Calculated properties

tetragonal rubidium cadmium oxide Rb₂CdO₂ in I4/mmm was studied in r2SCAN, where its theoretical density equals 4.31 g/cm³, its ΔE vs. competing phases equals 48 meV per atom and its crystal binding energy relative to isolated atoms equals 2.85 eV/atom.

Within r2SCAN, MgHf2N3 in C2/m is found to have an atomic volume of 11 Å^3/atom.

The (001) surface of BaIrAs2 in Cmcm was studied in r2SCAN, where its work function equals 3.3 eV.

Within HSE06, Ra3Pb2O3 in P4/nmm is found to have a calculated band gap of 0.0 eV.

trigonal scandium niobium carbide Sc₆Nb₁₂C₁₇ in P3̄1m was studied in r2SCAN, where its theoretical density equals 6.29 g/cm³, its ΔE vs. competing phases equals 73 meV per atom, its crystal binding energy relative to isolated atoms equals 7.27 eV/atom and its electronic density of states at the Fermi level N(EF) equals 0.28 per eV per atom.

half-Heusler HfRuSb was studied in r2SCAN, where its ΔEf equals -0.6 eV/atom.

tetragonal K₂Ba₃Hf₂O₅ClF₅ in P4/nmm was studied in HSE06, where its calculated band gap equals 4.7 eV.

Within r2SCAN, L21 Ni₂ZrSn is found to have a K0 of 162 GPa.

monoclinic Cd₃₁CmPTe₂₃S₈ in Cm was studied in r2SCAN, where its ΔEf equals -0.6 eV/atom.

Within r2SCAN0, PtSnSi22O48 in C2/m is found to have a calculated band gap of 6.2 eV.

Within HSE06, monoclinic LiMg₂ZnInO₅ in Cm is found to have a calculated smallest direct gap of 4.58 eV.

zinc-blende BP was studied in diffusion Monte Carlo on cohesion (with LDA's fixed nodes), where its DMC atomization energy per atom equals 5.21 eV/atom. Experiment gives it a cohesive energy of 984 kJ/mol (heats of formation).

monoclinic lead oxide Pb₁₂O₁₇ in P2/m was studied in r2SCAN, where its ΔEf equals -1.1 eV/atom.

rhombohedral copper hafnium tantalum oxide Cu₃HfTa₃O₁₂ in R3̄ was studied in r2SCAN, where its K0 equals 153 GPa.

MgScVO4 in P4122 was studied in r2SCAN, where its atomic volume equals 11 Å^3/atom.

monoclinic silver gold aluminum oxide AgAu₂Al₃O₆ in C2/m was studied in G0W0 with spin-orbit coupling, where its calculated band gap equals 2.3 eV.